DFT results

HSE06 on r²SCAN geometries run on amorphous Ga-Zn-O with Ga:Zn = 5:1, Ga atom (bonded to 4 O at 1.84 to 1.88 Å), pristine, quenched model 5 (remark: such values missed their lab check; a learned potential made the glass) finished: quadrupole coupling C_Q of ⁷¹Ga = -11.8 MHz
DFT (r2SCAN) run on amorphous In-Ga-O with In:Ga = 1:2, Ga atom (bonded to 4 O; 2.88 Å from the defect) at an O vacancy (charge 0; the missing O was bonded to 3 Ga; nearest metals Ga at 1.6 Å, Ga at 1.7 Å, Ga at 2.3 Å, Ga at 2.9 Å and Ga at 3.1 Å) (remark: such values missed their lab check; a learned potential made the glass) finished: quadrupole coupling C_Q of ⁷¹Ga = -19.7 MHz, field-gradient asymmetry η = 0.70
LAK on r²SCAN geometries run on amorphous In-Ga-Zn-O (In:Ga:Zn = 1:1:2), Ga atom (bonded to 4 O; 3.61 Å from the defect) at an O vacancy (charge 0; the missing O was bonded to 1 In and 2 Zn; nearest metals Zn at 1.9 Å, Zn at 2.0 Å, Ga at 2.7 Å, In at 2.7 Å and Zn at 3.5 Å) (remark: such values missed their lab check; a learned potential made the glass) finished: quadrupole coupling C_Q of ⁷¹Ga = 9.6 MHz
LAK on r²SCAN geometries run on amorphous In-Ga oxide (In:Ga = 1:5), Ga atom (with a share of the trapped electrons; neighbours O at 1.90, 1.90 and 1.91 Å; nearest metal In at 2.65 Å; 1.7 Å from the defect) at an O vacancy holding one H (charge -1; as H on metal; the missing O was bonded to 1 In and 2 Ga; nearest metals Ga at 1.7 Å, In at 1.8 Å, Ga at 2.2 Å, Ga at 3.2 Å and Ga at 3.3 Å) (remark: such values missed their lab check; a learned potential made the glass; metals trap two of the electrons, and in HSE06 such forms are almost never as stable as charge +1; the sign means little, as η is near 1) finished: quadrupole coupling C_Q of ⁷¹Ga = -18.0 MHz, field-gradient asymmetry η = 0.83